ZrNiZn5 [P4/mmm]
functional: DFT-r2SCAN
magnetic moment per atom: 0.00 Bohr magnetons per atom

GePd5Tb [P4/mmm]
functional: DFT-PBEsol
average volume per atom: 16.4 Å³ per atom

Au<sub>6</sub>Rb<sub>4</sub>Se<sub>3</sub>S<sub>2</sub> [P31m]
functional: r2SCAN+rVV10
shear modulus of elasticity: 8 GPa
Young's modulus: 21 GPa

Cd<sub>8</sub>Pt<sub>4</sub>Ca<sub>3</sub> [Fm-3m]
functional: DFT-r2SCAN
lowest energy change on exchanging the positions of two dissimilar atoms: 0.55 eV

Sr3Zr2O7 [Ccce]
functional: r2SCAN+rVV10
crystal density: 5.27 g/cc
E<sub>compound</sub> − E<sub>competing</sub> phases: 18 meV per atom
cohesive energy: 6.68 eV/atom

Mg<sub>2</sub>SrO<sub>3</sub> [Immm], interstitial Au
functional: r2SCAN, against HSE06's band edges
donor ionization energy: 1.34 eV
acceptor level position above E<sub>v</sub>: 3.64 eV
min(E<sub>T</sub> − E<sub>V</sub>, E<sub>C</sub> − E<sub>T</sub>) for the deepest defect level: 1.34 eV

AlSc<sub>2</sub>B<sub>6</sub> [P6/mmm], (0001) slab
functional: DFT-r2SCAN
surface energy per unit area: 1.76 J/m²

HfPd12Sn3 [P4/mmm], (114) surface
functional: RPBE
RPBE ΔE<sub>ads</sub>(*H): -0.54 eV
RPBE ΔE<sub>ads</sub>(*S): -1.56 eV
difference in energy of adsorption (H minus S) at the GGA-RPBE level: 1.02 eV

Cu<sub>2</sub>GeSeS<sub>2</sub> [Imm2], (010) slab
functional: r2SCAN+rVV10
surface energy per unit area: 0.58 J/m²

scheelite-type LaAsO<sub>4</sub>
functional: r2SCAN+rVV10
ΔH<sub>f</sub>: -2.66 eV/atom
lab value: LaAsO4 (P21/c): formation enthalpy -1556.9 kJ/mol, or -2.6894 eV/atom (298 K)

CoThBC [P4/nmm], (110) slab, NSP calculation
functional: DFT-r2SCAN
surface energy per unit area: 1.57 J/m²

NaPt2Se3 [P-3m1]
functional: r2SCAN+rVV10
average volume per atom: 22.2 Å³ per atom

BaSi<sub>2</sub>O<sub>5</sub> [Pnma]
functional: DFT-r2SCAN
crystal density: 3.76 g/cc
E<sub>compound</sub> − E<sub>competing</sub> phases: -8 meV per atom
cohesive energy: 6.37 eV/atom
lab value: density 3.77 g/cm³ (sanbornite, single crystal, calculated from X-ray cell)

WTi<sub>3</sub>C<sub>4</sub> [R-3m]
functional: DFT-PBEsol
shear modulus of elasticity: 214 GPa
Young's modulus: 519 GPa

Ir<sub>2</sub>Zr<sub>2</sub>Mg [I4/mmm]
functional: DFT-r2SCAN
crystal density: 11.16 g/cc
E<sub>compound</sub> − E<sub>competing</sub> phases: 151 meV per atom
cohesive energy: 6.12 eV/atom
density of states at the Fermi level: 0.58 per eV per atom

C49-TiSi<sub>2</sub>
functional: r2SCAN+rVV10
shear modulus of elasticity: 118 GPa
Young's modulus: 275 GPa
lab value: TiSi2 (C49, Cmcm): Young's modulus 142 GPa (film, wafer curvature); TiSi2 (Fddd): shear modulus 115 GPa

RhMn<sub>2</sub>Se<sub>4</sub> [C2/m]
functional: DFT-r2SCAN
crystal density: 6.45 g/cc
E<sub>compound</sub> − E<sub>competing</sub> phases: 76 meV per atom
cohesive energy: 3.83 eV/atom
density of states at the Fermi level: 0.29 per eV per atom

Ti<sub>2</sub>CaN<sub>3</sub> [P-3m1]
functional: revTPSS
magnetic moment per atom: 0.00 Bohr magnetons per atom

SnIn<sub>2</sub>O<sub>5</sub> [Cmc2<sub>1</sub>]
functional: DFT-HSE06
calculated energy gap: 2.75 eV

BiZnSb [C2/m]
functional: DFT-r2SCAN
ΔH<sub>f</sub>: 0.15 eV/atom

SnHgAg<sub>2</sub>Te<sub>3</sub>S [Cm]
functional: the study of doping limits (r2SCAN+rVV10, against HSE06's band edges)
E<sub>C</sub> − E<sub>F</sub> at the n-type doping limit: 0.08 eV
p-type doping limit above the VBM: 0.14 eV

Al<sub>2</sub>Nb<sub>3</sub>HfC<sub>2</sub> [P6<sub>3</sub>/mmc]
functional: DFT-r2SCAN
compression modulus: 177 GPa

NbGeSb [P4/nmm]
functional: DFT (LDA)
compression modulus: 144 GPa

LaAl [Cmcm]
functional: DFT-r2SCAN
crystal density: 5.19 g/cc
E<sub>compound</sub> − E<sub>competing</sub> phases: -20 meV per atom
cohesive energy: 4.23 eV/atom
density of states at the Fermi level: 0.35 per eV per atom
lab value: density 5.145 g/cm³ (X-ray density)